[PBEsol] Sn2AlCuP4 (I-4) (remark: doubtful): effective mass of electrons = 0.08 m_e
[PBE] Sn2CuCoTa2 (P3m1): mean atomic volume = 17.3 A^3/atom
[HSE06@PBE] WTe2, sheet, -0.75% biaxial strain in its plane (remark: doubtful: the step to a band edge, which was taken from another method's bands, may not hold here): calculated smallest direct gap = 1.698 eV
[LAK] Sr2HfPbO6 (Fm-3m) (remark: doubtful): effective mass of electrons = 0.35 m_e
[optB88-vdW] Al2AsPO8 (P222), -1.6% biaxial strain in the (100) plane (remark: doubtful): hole effective mass (harmonic mean over directions) = 4.445 m_e
[MACE-MPA-0+D3(BJ) (machine-learned potential)] vacancy-ordered double perovskite Cs2TeI6, [111] axis strained uniaxially by +1%: strain energy per atom = 0.284 meV atom⁻¹, axial stress under uniaxial loading (tensile positive) = 0.196 GPa
[PBE0@PBE] PbSnO2 (Pma2), -1% biaxial strain in the (001) plane: calculated smallest direct gap = 3.334 eV
[PBE] WAsI (P-6m2): DOS near E_F (about ±0.2 eV) = 0.759 states/eV per atom
[PBEsol] TiRuBi2O6 (P4/mmm): a-axis lattice constant = 5.514 Å, lattice parameter c = 3.954 Å, ρ = 9.155 g/cm3, nearest-neighbor distance averaged over all atoms = 2.109 Å
[SevenNet-l3i5 (machine-learned potential)] cubic InKRb2F6, ε_biax = +3.6% in the (001) plane: strain energy per atom = 10.43 meV atom⁻¹, mean in-plane normal stress in the tension-positive convention = 2.085 GPa
[PBE] AlGaSe3 (Imma), at the lattice parameters of GaAlS3: DOS near E_F (about ±0.2 eV) = 0.152 states/eV per atom
[PBEsol] HfC (P-6m2): ΔE relative to the B1 phase = 782.0 meV atom⁻¹